compound; symmetry; system; theory; remark; result
the reaction NiCp(NO)* → Ni(NO)* + (Cp)* on Al-terminated NiAl(100); -; -; optB88-vdW//rev-vdW-DF2; "this method puts whole depositions too far uphill; an adsorbate's ring lies on the surface, and has nearly left its metal"; reaction energy relative to isolated adsorbed species, without coadsorbate interactions -0.25 eV
zinc-blende ZnSe; F-43m; In on Zn's site next to Li on Zn's site, charge 0, Cs symmetry, local vibrational mode: the 2nd highest of 3; HSE06 at r²SCAN's lattice; -; harmonic frequency calculated in the 64-atom host supercell with one k-point 408 1/cm
SnS-type SnGeSe2 monolayer with upper Ge–Se and lower Sn–Se sublayers, uncharged 180° domain wall; -; two domain walls in 6 unit cells, started at a row with the metal on top; r²SCAN+rVV10; "not checked against measurements; the wall may be at a saddle, and functionals differ widely"; "DW energy E_DW (negative if the striped state is preferred) 117.32 meV/Å; polar displacement ratio u_max/u_0 (peak between walls over uniform layer) 1.08"
C on Si's site near the interface of nitrided SiO2 on the polar faces of 4H-SiC; -; 3.2 Å into the 4H-SiC from interface 1, the Si face, (0001), of 4H-SiC against nitrided SiO2, at a site bonded to 4 C; hybrid DFT (HSE06); one site in one model; "net spin magnetic moment in charge state -1 1 μB; nearest-neighbor distance of the C atom, to C, charge state -1 1.567 angstrom; IAO atomic charge of C for the defect in charge state -1 -0.75 e; Hirshfeld spin moment of the C atom carrying the most spin, charge state -1 0.51 μB"
a 5-atom Al cluster on bare TiC(100); -; lowest flat-lying form; r²SCAN+rVV10; -; "minimum Al–Al distance within the cluster 2.63 angstrom; d_min(C_surf) 2.00 angstrom; Σq_Bader over the cluster atoms 3.00 e; net spin magnetization of the cluster by Hirshfeld partitioning 0.0 μB; cluster/support interaction energy with the isolated cluster kept at its adsorbed geometry (positive for attraction) 10.58 eV"
regular Zn-O bond near the a-HfO2/a-InGaZn4O7 interface; -; 1.9 Å into the amorphous InGaZn4O7 from interface 2, total charge 0, reaction: Zn-O + H2O → Zn-OH + H-O; r²SCAN+rVV10; "one path at one site in one model; the top is that of the reactants' approach, before the bond breaks; not checked against measurements"; "forward activation energy 0.85 eV; reverse reaction barrier 0.37 eV"
amorphous In-Ga-Zn oxide (In:Ga:Zn = 1:3:2); -; "Zn atom (neighbours O at 1.87, 1.92, 1.97 and 2.30 Å; nearest metal Ga at 2.87 Å; 2.61 Å from the defect) at an O vacancy (charge +2; the missing O was bonded to 2 Ga and 1 Zn; nearest metals Ga at 1.9 Å, Zn at 2.6 Å, Ga at 2.6 Å, Ga at 3.3 Å and Zn at 3.4 Å)"; LAK on r²SCAN geometries; "such values missed their lab check; a learned potential made the glass"; "⁶⁷Zn C_Q 33.9 MHz; EFG asymmetry parameter η 0.58"
hydroxylated m-HfO2(001) at a bridging OH coverage of 7.6 nm⁻²; -; "surface Hf atom (bonded to 6 O, and to F of the adsorbate; 1.2 Å below the adsorbate-free surface's top heavy atom) beside intact adsorbed BF3, adsorbed at a surface density of 0.95 × 10¹⁴ per cm²"; HSE06 ΔSCF on r²SCAN+rVV10 geometries; "its lab check passed, but had no case like this; its calibration, in a metal, may not carry over; less sure for a transition metal in a compound"; E_B(Hf 4f7/2) (adsorbate-free surface E_vac = 0, calibrated to one experimental line) 21.88 eV